Simulation summary

Crystal	Space group	Case	Method	Remark	Defect formation enthalpy ΔH_f [eV]
MoCuAl2 intermetallic	Cmmm	neutral Al_Mo, 32-atom supercell, elemental reference states	DFT (LDA)	doubtful: it includes the strain energy of another functional's geometry	0.11
FeCoAl intermetallic	P3m1	neutral V_Co (14-fold site), 36-atom supercell, elemental reference states	r2SCAN+rVV10	-	1.57
CrN2 (chromium dinitride)	P-6m2	neutral V_Cr, 36-atom host supercell, N-rich regime	TM	doubtful: it includes the strain energy of another functional's geometry	5.15
ordered Hf0.5Zr0.25Ti0.25Se2	P3m1	neutral V_Se (site 6 of 8), 36-atom supercell, elemental reference states	rVV10	-	3.47
lithium barium titanium oxide Li2BaTiO4	I-42m	neutral V_O, 32-atom supercell, elemental reference states	DFT-PBEsol	-	6.08
RuI3 (ruthenium(III) iodide)	P6_3/mcm	neutral I_Ru, 24-atom host supercell, I-rich regime	vdW-DF-cx	doubtful: it includes the strain energy of another functional's geometry	-1.16
vanadium niobium tungsten oxide VNbW2O10	P4mm	neutral Vac_O (next to 1 Nb and 1 W), 28-atom supercell, elemental reference states	DFT-HSE06	doubtful: it includes the strain energy of another functional's geometry	5.70
lithium tin bismuth selenide LiSn2BiSe4	P2/m	neutral Bi_Sn (site 1 of 2), 32-atom supercell, elemental reference states	PET-OMAD-S (machine-learned potential)	-	0.46